r²SCAN run on alpha-quartz O2Si, Hf at the Si position (HfSi) finished: r_min(Hf–O), charge state q = +1 = 1.88 Å, magnitude of the Hf displacement from its lattice site for defect charge +1 = 1.35 Å, r_min(Hf–O), charge state q = 0 = 1.92 Å, magnitude of the Hf displacement from its lattice site for defect charge 0 = 0.17 Å, r_min(Hf–O), charge state q = -2 = 1.92 Å, magnitude of the Hf displacement from its lattice site for defect charge -2 = 0.56 Å
LAK on r²SCAN geometries run on amorphous In-Ga-Zn-O (In:Ga:Zn = 5:1:3), O atom (neighbours In at 2.10 Å (which has 6 O), In at 2.11 Å (6 O), Zn at 2.20 Å (4 O), Zn at 2.22 Å (4 O); 2.58 Å from the defect) at interstitial H (charge -1; as H on metal; nearest metals Zn at 1.7 Å, Zn at 1.8 Å, Zn at 1.9 Å, In at 3.3 Å and In at 3.3 Å) (remark: such values missed their lab check; a learned potential made the glass; usually not the lowest form at this charge; the sign means little, as η is near 1) finished: electric quadrupole coupling constant C_Q of the O-17 nucleus = -3.61 MHz, asymmetry parameter of the nuclear quadrupole interaction = 0.95
HSE06 on r²SCAN geometries run on InGaZnO4 (amorphous, quench rate = 3 K/ps), O atom (bonded to 1 In, 1 Ga and 2 Zn; 2.91 Å from the defect) at interstitial H (charge -1; as H on metal; nearest metals Zn at 1.6 Å, Zn at 1.8 Å, Ga at 3.0 Å, Zn at 3.4 Å and Zn at 3.4 Å) (remark: such values missed their lab check; a learned potential made the glass; usually not the lowest form at this charge; includes a lasting rearrangement of the glass) finished: electric quadrupole coupling constant C_Q of the O-17 nucleus = -2.94 MHz
HSE06 run on B-Ta2O5 (C2/c), interstitial W (remark: a lower state may be missing; a further charge may be stable; this method missed its lab check) finished: most positive stable charge = 6 e, lowest stable defect charge state = 0.00 e
LAK on r²SCAN geometries run on amorphous In-Ga-Zn-O (In:Ga:Zn = 3:2:1), In atom (bonded to 6 O and 1 H; to 6 O without the defect; 2.00 Å from the defect) at interstitial H (charge -1; as H on metal; nearest metals In at 1.7 Å, In at 2.0 Å, Ga at 2.6 Å, Ga at 2.7 Å and Ga at 3.5 Å) (remark: such values missed their lab check, which had only other elements; a learned potential made the glass; usually not the lowest form at this charge) finished: ¹¹⁵In quadrupole coupling C_Q (eQV_zz/h) = 163 MHz
TASK on r²SCAN geometries run on Al-doped SiGe (F-43m, 2.2×10²⁰ cm⁻³, 0.926% of Ge sites substituted), ordered alloy, neutral dopants in a periodic supercell, undoped r2SCAN lattice parameters, without SOC (remark: the same calculation in HSE06 missed its lab check) finished: optical (conductivity) effective mass of holes = 0.268 m0, ħω_p = 1.06 eV
transition-state theory on HSE06-D3(BJ)//r²SCAN+rVV10 run on Si(100) (2×1) reconstructed surface with every dimer atom capped by one H, 3-hexyne adsorbed, at a gas pressure of 10 Pa, in a 1.18 nm² simulation cell (remark: not checked against measurements) finished: base-10 logarithm of the equilibrium fractional coverage of the intact adsorbate at 250 °C, without reactions = -8.3
ωB97M-V/SMD//B3LYP-D4 with no outer waters run on aqueous species Zr(HPO4)(OH)3(H2O)2⁻, distorted octahedral, singlet, ligand bound by 1 phosphoryl O, protonated at phosphoryl O; ligand, in any protonation state: phosphate finished: q_IAO(Zr) = 1.71 e, IAO charge on the HPO4 ligand = -1.44 e, average IAO charge per hydroxide ligand = -0.48 e, IAO group charge averaged over the water ligands = 0.08 e, partial charge on the most positive H atom from intrinsic atomic orbital analysis = 0.426 e
harmonic transition-state theory on optB88-vdW//rev-vdW-DF2 run on the reaction MoHCp2* → MoH(Cp)* + (Cp)* on Mo(110) (remark: the same calculation in rev-vdW-DF2 missed its lab check on barriers; the saddle has no imaginary mode on a rigid slab) finished: log10 of the forward rate constant in s⁻¹ at 200 °C = 10.3, log10 of the forward rate constant in s⁻¹ at 300 °C = 10.8, log10 of the forward rate constant in s⁻¹ at 400 °C = 11.1, log10 kb (s⁻¹ per site, unit coverages) at 300 °C = 8.4
LAK on r²SCAN geometries run on cubic SiC (3C, F-43m) with 6.25% of the carbon atoms replaced by tellurium (3.0×10²¹ cm⁻³), without spin-orbit coupling, periodic arrangement of neutral dopant atoms, undoped bulk r2SCAN cell dimensions (remark: not checked against measurements; the mass is rough, as the band is strongly mixed) finished: Fermi-surface band velocity as a fraction of the undoped band's, corrected for folding by the dopant superlattice = 1.04
HSE06 run on HfO2:Sn (Pca2₁, Sn on 18.8% of cation sites), σ = 0, Hf26Sn6O64 SQS (one configuration), monodomain, direction 1 = longest axis, direction 3 = +P defined from the fluorite structure (remark: not checked against measurements) finished: e33 piezoelectric coefficient = -2.83 C/m², e31 piezoelectric coefficient = -4.91 C/m², e32 piezoelectric coefficient = -2.36 C/m², e15 piezoelectric coefficient = -0.85 C/m², e24 piezoelectric coefficient = 0.19 C/m²
PBE0-D3(BJ)//ωB97X-D3(BJ) run on gas-phase electron-impact dissociative ionization e + HSCH2CH2SH → CH2SH⁺ + CH2SH + 2e, parent molecule: 1,2-ethanedithiol (remark: not checked against measurements) finished: thermodynamic energy threshold E_thr at 0 K = 10.84 eV
rev-vdW-DF2 run on SiH2CH3 adsorption on Ni-terminated δ-Ni2Si(100), axes ordered b < a < c (remark: this method missed its lab check) finished: ΔE_form with CH4, SiH4 and H2 gases as the energy reference = -1.74 eV
harmonic transition-state theory on RPBE//rev-vdW-DF2 run on reaction Al(Me-amd)Cl2* → AlCl2* + Me-amd* on Al-terminated θ-CuAl2(001), Me-amd: N,N'-dimethylacetamidinate finished: log10 of the forward rate constant in s⁻¹ at 200 °C = 11.6, log10 of the forward rate constant in s⁻¹ at 300 °C = 12.0, log10 of the forward rate constant in s⁻¹ at 400 °C = 12.4, log10 kb (s⁻¹ per site, unit coverages) at 300 °C = 6.3, log10 of the probability of reaction per surface impingement from the gas at 300 °C = -8.8
DLPNO-CCSD(T)/CBS//B3LYP-D4 plus ωB97M-V/SMD solvation run on reaction CH3C(O)OOH + Si(SiH3)2(OSiH3)2 → CH3COOH + Si(SiH3)(OSiH3)3 in aqueous solution, solutes in molecular (undissociated) form, 1 M in pure water, implicit solvation only (remark: checked against only a few measurements) finished: Gibbs free energy of reaction at 25 °C = -558.9 kJ mol⁻¹
RPBE on rescaled r²SCAN geometries run on PtSi (Pnma), free-standing 0.76 nm diameter [001] nanowire, 18 atoms per repeat, as Pt9Si9 (remark: partly reconstructed from the ideal cut) finished: electronic DOS per atom at the Fermi energy (smearing applied, Fermi energy in the bandgap) = 0.152 states/(eV atom)
rev-vdW-DF2 run on Ta(CH3)2(NH2)Cl2* → Ta(CH3)2(NH)Cl2* + H* on the N-terminated ε-TaN(10-11) surface (remark: a reactant or product has no intact minimum) finished: TS N···H distance (bond cleavage) = 1.32 Å, imaginary frequency of the transition state (magnitude, rigid slab) = 1514 1/cm, total net Bader charge of the adsorbed species in the TS geometry = -0.71 e, zero-point energy correction to the forward activation energy = -0.22 eV
r²SCAN+rVV10 run on bare (0001) β-Si3N4, surface Si atom (bonded to 3 N; 0.5 Å below the surface's top heavy atom; one of 9 alike) (remark: the surface is metastable, as it has a lower form) finished: distance from Si to its nearest bonded N neighbour = 1.60 Å, Si-N bond length (max) = 1.74 Å
r²SCAN run on interstitial O in amorphous In-Ga-Zn oxide (In:Ga:Zn = 2:1:1), at a site where it rests at charge 0 as a peroxide ion, with O bonded to In at 2.12 Å, In at 2.22 Å, and O bonded to Zn at 2.01 Å, In at 2.16 Å (remark: a learned potential made the glass; not checked against measurements, and a related check on crystals missed; one site in one model) finished: ε(-2/0) − Ev = 1.03 eV
r²SCAN+rVV10 run on free-standing (011) slab of polar orthorhombic (Pca21) Hf0.5Zr0.5O2 with 8 cation layers, 3 H2O adsorbed per side and 1 H⁺ moved to the negative side from the positive side for every 37 Å², alternately stacked Hf and Zr planes, polar direction parallel to c (remark: not checked against measurements; sensitive to the arrangement of H; the k-mesh can miss a band edge) finished: electron affinity χ of the positively poled surface, referenced to the bulk conduction band minimum = 1.95 eV, electron affinity χ of the negatively poled surface, referenced to the bulk conduction band minimum = 1.12 eV
optB88-vdW//rev-vdW-DF2 run on Co(CO)4* dissociation into Co(CO)3* and CO* on the Al/Co-terminated CoAl(110) surface (remark: the same calculation in rev-vdW-DF2 missed its lab check; it probably has a faster way to split; no saddle, as the path falls straight to the products) finished: peak energy of the proposed reaction pathway with respect to the adsorbed reactant = 0.06 eV, Ea,app along the proposed path (gas-phase reactant as reference) = -3.71 eV
ωB97X-D3(BJ) run on gaseous SiF3(OiPr)⁺, doublet, cation of: trifluoro(isopropoxy)silane finished: center-to-ligand d_min(Si–F) = 1.548 Å, longest Si(center)–F(ligand) distance = 1.562 Å, Si–O distance = 1.693 Å, minimum F-Si-F angle = 112 degrees, widest F–Si–F angle = 113 degrees, smallest angle subtended at silicon by its fluorine and oxygen neighbours = 105 degrees
RPBE on r²SCAN geometries run on W (No. 229), Ru dissolved (remark: the same calculation in r2SCAN missed its lab check on differences between solutes) finished: equilibrium vacancy-mechanism diffusion activation energy Q, measured from its lowest-energy site = 4.35 eV
r²SCAN run on 3C-CSi (No. 216), Mo at the Si position (MoSi), charge state +2 finished: Mo off-centering distance d_off = 0.00 Å
r²SCAN+rVV10 run on gadolinium-doped Hf0.5Zr0.5O2 in the polar Pca2_1 phase, Gd on 6.25% of cation sites with compensating V_O on 1.56% of O sites, (111)-oriented film at +3% biaxial strain, single Hf15Zr15Gd2O63 special quasirandom structure (remark: not checked against measurements) finished: unit-cell dimension a = 5.330 Å, lattice constant b = 5.128 Å, c-axis length = 5.140 Å
r²SCAN + harmonic transition-state theory run on Si dangling bond back-bonded to three C atoms near the interface of SiO2 on the polar faces of 4H-SiC (model 3), 0.6 Å into the 4H-SiC from interface 1, the Si face, (0001), of 4H-SiC against SiO2, total charge 0, reaction: Si-H → bare Si + H in a nearby bond (remark: one path at one site in one model; the bonds that change differ from those named; only H's modes are counted; no tunnelling; the same calculation in HSE06 missed its lab check) finished: KIE (kH/kD) of the forward reaction at 125 °C = 1.2, KIE (kH/kD) of the forward reaction at 400 °C = 1.2, H/D KIE for the reverse step at 125 °C = 1.6, H/D KIE for the reverse step at 400 °C = 1.5
r²SCAN+rVV10 run on bare (100) face of TiN, C atom (bonded to 2 H and C, and to Ti of the surface; one of 2 alike) of intact adsorbed C2H4, 0.86 nm⁻² coverage finished: interatomic distance between bonded C and H atoms = 1.08 Å, bond length d(C-C) = 1.34 Å, length of the C-Ti bond to the substrate = 2.70 Å, vertical position with respect to the top non-H surface atom prior to adsorption = 2.5 Å
HSE06 (relaxed in HSE06) run on substitutional nitrogen impurity (N_O) in amorphous In2O3, O site, originally CN = 3 with r(O–In) = 2.07, 2.08, 2.14 Å (remark: a learned potential made the glass; not checked against measurements, and a related check on crystals missed; one site in one model) finished: donor ionization energy (0/+1) = 0.49 eV, Ec − ε(-1/0) = 0.00 eV, ε(-1/+1) − Ev = 1.86 eV, ε(0/+1) − Ev = 1.61 eV, acceptor ionization energy (-1/0) = 2.10 eV
rev-vdW-DF2 run on adsorbed layer of CH2CHCH2 on Si-terminated MnP-type RhSi(011), indexed with b < a < c, slab area 1.58 × 10⁻¹⁴ cm² per cell finished: work function at a coverage of 6.3 per nm² = 4.36 eV, mean net charge per adsorbate from Bader analysis, coverage 6.3 per nm² = -0.53 e, work function at a coverage of 7.6 per nm² = 4.27 eV, mean net charge per adsorbate from Bader analysis, coverage 7.6 per nm² = -0.47 e
LAK ΔSCF on r²SCAN geometries run on amorphous In-Ga-Zn oxide (In:Ga:Zn = 10:1:1), metal atom (of those within 4 Å) whose 1s level changes most at interstitial H (charge +1) (remark: not checked against measurements; a learned potential made the glass) finished: 1σ width of the Zn 2p core-level shift (CLS) distribution for the 5 sites where that species is Zn = 0.17 eV
PBEsol ΔSCF on HSE06 geometries run on Al2O3/GaN(0001) stack, O atom (bonded to 3 Al at 1.81 to 1.85 Å; 2.6 Å from the defect's centre; 5.0 Å into the amorphous Al2O3 from the interface at the Ga face (0001) of GaN) at an O vacancy (charge +2; 3.6 Å into the amorphous Al2O3 from the interface at the Ga face (0001) of GaN) in a stack (remark: atoms' shifts narrowly missed their lab check; one small model of the interface; the glass has partly ordered; includes a wider rearrangement of the stack) finished: O 1s core-electron binding energy shift (ΔCEBE), zeroed at the interior average of the amorphous Al2O3 film without the defect = 0.84 eV, initial-state contribution to the O 1s core-level shift relative to the mean line position inside defect-free amorphous Al2O3 = 1.00 eV, final-state relaxation component of the oxygen 1s photoemission shift from the average line inside the amorphous Al2O3 before the defect is introduced = -0.16 eV
r²SCAN ΔSCF on r²SCAN+rVV10 geometries run on Ru(0001) slab with H adatoms in threefold fcc sites at full monolayer coverage, N atom (in C2H7N, which has no bond to the surface; bonded to H and 2 C) of reacted Sn(NMe2)4 (split into C6H18N3Sn (on Ru) and C2H7N (with H from the slab, with no bond to the surface)), 0.99 nm⁻² coverage (remark: its lab check passed, but had no case like this; other products may be lower; a charge-transfer final state, so the main line may lie higher) finished: binding energy Eb of the nitrogen 1s level with respect to the Fermi energy after calibration to one experimental line = 398.73 eV